First-principles data

Compound & Method & Remark & Shortest bond from adsorbate I to surface Ti [Å] & Shortest bond from adsorbate Si to surface Si [Å] & Longest I-Si bond length within the adsorbate [Å] \\
\hline
Si-terminated TiSi(210) slab with SiI$_3$ adsorbed (bulk axes b < c < a) & rev-vdW-DF2 & an adsorbate has partly split; some starts fell apart, so it may be short-lived & 2.74 & 2.41 & 2.97 \\